DFT results

r2SCAN+rVV10 run on Ge(111), with one H on each top Ge atom, etch step (*Ge)2Ge(OH)2 + HF(g) → (*Ge)GeF(OH)2 + *GeH (HF breaking the Ge-Ge back bond; once the site has reacted with 1 H2O), 1.25 nm² cell (remark: this method missed its lab check on barriers; a higher saddle may lie on the way) finished: activation energy Ea with respect to the adsorbed reactant state = 1.75 eV, ΔE‡ measured from the separated reactants = 1.13 eV, reverse activation energy = 1.26 eV